Hf2ZrTaSe8 (P2/m) was studied in r²SCAN (remark: doubtful), where its DOS within ~0.4 eV of E$_{F}$ equals 0.241 states/eV per atom.

Within PBE, Co$_{2}$Pt$_{3}$PdNi$_{2}$ (Pmm2) (-3% equibiaxial strain in (100)) is found to have a magnetic moment of 0.82 μB/atom.